{"formula": "an adlayer of CH3O on Hf/N-terminated HfN(100)", "case": "1.03 nm² cell", "xc": "RPBE//rev-vdW-DF2", "remark": "not checked against measurements; the program warned about an electronic state", "mean formation energy per adsorbate (1.0 per nm², against CH4(g), H2O(g) and H2(g)) [eV]": -0.25, "mean formation energy per adsorbate (7.8 per nm², against CH4(g), H2O(g) and H2(g)) [eV]": -0.15, "mean formation energy per adsorbate (8.8 per nm², against CH4(g), H2O(g) and H2(g)) [eV]": -0.06, "mean formation energy per adsorbate (9.7 per nm², against CH4(g), H2O(g) and H2(g)) [eV]": 0.15}
{"formula": "an adlayer of CH3C on Si-terminated PtSi(011) (axes b < a < c)", "case": "1.58 nm² cell", "xc": "RPBE//rev-vdW-DF2", "remark": "not checked against measurements; the surface itself rearranges; at best metastable in rev-vdW-DF2", "mean formation energy per adsorbate (5.1 per nm², against CH4(g) and H2(g)) [eV]": 3.07, "mean formation energy per adsorbate (8.2 per nm², against CH4(g) and H2(g)) [eV]": 3.36}